Calculated properties

SOGGA predicts that the (0 0 1) face of Bi2CaO4 (space group C2/m, #12) (d_slab = 12.2 Å) (remark: doubtful: it includes the strain energy of another functional's geometry) has a surface energy of 0.26 J/m².
DFT-r2SCAN gives the (0 1 0) face of CoZrSi (space group P2_1/m, #11) (d_slab = 5.7 Å) a surface energy of 2.56 J/m².
DFT-r2SCAN predicts that the (10-10) surface of PtAl4Si (space group R-3m) (3.7 Å film) has a surface energy of 1.39 J/m².
BLYP gives the (0 0 1) face of Hf4ScN4 (space group I4/m, #87) (d_slab = 6.7 Å) (remark: doubtful: it includes the strain energy of another functional's geometry) a surface energy of 1.17 J/m².
PET-OMat-S (machine-learned potential) predicts that the (0 0 1) face of CoHfSi2 (space group Cmcm, #63) (d_slab = 3.9 Å) has a surface energy of 1.51 J/m².
rMS-RPBEl predicts that the (1 1 0) face of Ge2C (space group I4_1/amd, #141) (d_slab = 11.0 Å) (remark: doubtful: it includes the strain energy of another functional's geometry) has a surface energy of 1.12 J/m².
DFT-PBEsol gives the (11-20) surface of Cu2FeAlO4 (space group P-3m1) (7.0 Å film) (remark: doubtful) a surface energy of 1.24 J/m².
DFT-HSE06 predicts that the (0 0 1) face of In2ZnSc (space group Cmcm, #63) (d_slab = 9.9 Å) (remark: doubtful: it includes the strain energy of another functional's geometry) has a surface energy of 0.85 J/m².
PET-OMAD-S (machine-learned potential) gives the (1 0 1) face of Al5Sc4Mg (space group P4/mmm, #123) (d_slab = 6.2 Å) a surface energy of 1.41 J/m².
MACE-MPA-0 (machine-learned potential) gives the (1 1 0) face of Ni2MnSc3 (space group P4/mmm, #123) (d_slab = 4.4 Å) a surface energy of 1.09 J/m².
DFT-HSE06 gives the (1 0 0) face of PoGa2Se4 (space group I4/m, #87) (d_slab = 11.3 Å) a surface energy of 0.22 J/m².
r2SCAN+D3(BJ) gives the (0 0 1) face of VTi4N4 (space group I4/m, #87) (d_slab = 4.2 Å) a surface energy of 2.14 J/m².
DFT-HSE06 gives the (001) surface of Ta2V2C3 (space group C2/m) (5.0 Å film) (remark: doubtful: it includes the strain energy of another functional's geometry) a surface energy of 2.46 J/m².
rVV10 gives the (1 0 0) face of CuIrBa (space group C2/m, #12) (d_slab = 5.3 Å) (remark: doubtful: it includes the strain energy of another functional's geometry) a surface energy of 0.69 J/m².
r2SCAN+SOC gives the (1 1 0) face of Zn3AuPt2 (space group P4/mmm, #123) (d_slab = 8.0 Å) (remark: doubtful: it includes the strain energy of another functional's geometry) a surface energy of 1.52 J/m².
SevenNet-l3i5 (machine-learned potential) gives the (1 1 0) face of Heusler SnNi2Zr (d_slab = 6.6 Å) a surface energy of 1.27 J/m².
PET-OMat-S+D3(BJ) (machine-learned potential) predicts that the (1 0 0) face of NaPSe3 (space group P-1, #2) (d_slab = 5.9 Å) has a surface energy of 0.24 J/m².
DFT-PBEsol gives the (1 0 0) face of InAg2Sr2 (space group C2/c, #15) (d_slab = 20.5 Å) a surface energy of 0.62 J/m².
DFT (LDA) predicts that the (1 1 0) face of BiNa3O4 (space group P2/c, #13) (d_slab = 8.5 Å) (remark: doubtful: it includes the strain energy of another functional's geometry) has a surface energy of 1.35 J/m².
r2SCAN+rVV10 predicts that the (010) surface of BaCF (space group C2/m) (8.7 Å film) has a surface energy of 0.66 J/m².
DFT-PBEsol predicts that the (10-10) surface of V2W7 (space group P-3m1) (7.6 Å film) has a surface energy of 3.78 J/m².
TM gives the (11-20) face of PdSrP (space group P6_3/mmc, #194) (d_slab = 4.1 Å) (remark: doubtful: it includes the strain energy of another functional's geometry) a surface energy of 1.17 J/m².
DFT-PBEsol predicts that the (11-20) surface of FrZnBi (space group P-6m2) (9.4 Å film) has a surface energy of 0.29 J/m².
r2SCAN+D3(BJ) gives the (11-20) face of Ga2Cu2ScMg (space group P-3m1, #164) (d_slab = 6.4 Å) a surface energy of 1.79 J/m².
SG4 gives the (1 0 0) face of GaRh2CaGe (space group I4mm, #107) (d_slab = 6.2 Å) (remark: doubtful: it includes the strain energy of another functional's geometry) a surface energy of 1.67 J/m².
optB88-vdW predicts that the (0 1 0) face of InPt5 (space group Cmmm, #65) (d_slab = 11.9 Å) (remark: doubtful: it includes the strain energy of another functional's geometry) has a surface energy of 2.11 J/m².
EAM (force field) gives the (10-10) surface of TaNi3 (space group P63/mmc) (8.8 Å film) (remark: doubtful: the cell's symmetry or starting geometry may have kept it from a lower structure) a surface energy of 2.50 J/m².
HSEsol gives the (11-20) face of IrTiGe (space group P-6m2, #187) (d_slab = 8.5 Å) (remark: doubtful: it includes the strain energy of another functional's geometry) a surface energy of 2.45 J/m².
DFT-PBEsol gives the (1 0 0) face of GaNi2Ge2 (space group Pmmn, #59) (d_slab = 4.0 Å) a surface energy of 1.09 J/m².
DFT-r2SCAN predicts that the (1 0 1) face of Ga2CuTe4 (space group I-42m, #121) (d_slab = 10.3 Å) has a surface energy of 0.44 J/m².
DFT (LDA) gives the (11-20) face of AlCuRu4Mo2 (space group R-3m, #166) (d_slab = 10.6 Å) (remark: doubtful: it includes the strain energy of another functional's geometry) a surface energy of 3.07 J/m².
DFT-r2SCAN gives the (010) surface of Ti2VSi3 (space group Amm2) (7.5 Å film) (remark: doubtful: it includes the strain energy of another functional's geometry) a surface energy of 2.17 J/m².